Calculated properties

formula, system, theory, remark, result
diffusion of Te along the Σ9 (221)[1-10] symmetric tilt grain boundary of fcc Ag, -, RPBE, the same calculation in r2SCAN missed its lab check; may depend on the cell's width, "Em(Te_i) along [1-10], interstitial or interstitialcy 0.39 eV; Em(Te_i) along [11-4], interstitial or interstitialcy 0.52 eV"
Si, "calcium interstitial, charge +1, spin 1/2, about C3v symmetry, nucleus: Si with 4 Si at 2.35 to 2.36 Å, 4.56 Å from the atom with the most spin, mean of 3 alike", hybrid DFT (HSE06), probably depends on the cell's size, net spin within the atom's Voronoi cell 0.006 electrons; site-projected net spin of s character (PAW sphere) 0.003 electrons
PH3 adsorbed on Si-terminated Mo3Si(110), -, detailed balance with unit sticking on r2SCAN+rVV10//rev-vdW-DF2, the same calculation in rev-vdW-DF2 missed its lab check on binding energies, log10 of the rate constant for desorption in s⁻¹ at 200 °C 2.1; log10 of the rate constant for desorption in s⁻¹ at 300 °C 4.5; log10 of the rate constant for desorption in s⁻¹ at 400 °C 6.2
interstitial Mo in amorphous La2O3, average of the lowest-energy sites of the cells, DD-PBE0 on r2SCAN geometries, not checked against measurements; a learned potential made the glass; charge or spin leaves the guest in some cells; this method may prefer other sites, charge-state transition level (+3/+1) referenced to the VBM 3.93 eV